| formula | space group | method | result |
|---|---|---|---|
| Pt1 Se2 | R3̄m | r2SCAN+rVV10 shifted to the HSE06 gap | refractive index at 589 nm (E ⊥ c) 4.84; c-axis refractive index at 589 nm 3.26 |
| Se6 Tl2 Y2 Zr1 | C2/m | r2SCAN+rVV10 shifted to the HSE06 gap | n(589 nm) nearly ⊥ bc 3.02; RI at 589 nm (along b) 3.15; n(589 nm) at 8° from c 3.27 |
| Cs3RbMo2O8 | P-3m1 | r2SCAN shifted to the HSE06 gap | refractive index at 589 nm (E ⊥ c) 1.76; c-axis refractive index at 589 nm 1.79 |
| Ag1 I1 In2 Po3 | Cm | r2SCAN+rVV10 shifted to the HSE06 gap | c-axis refractive index at 589 nm 3.51; RI at 589 nm (along b) 3.40; RI (589 nm, ⊥ bc plane) 3.76 |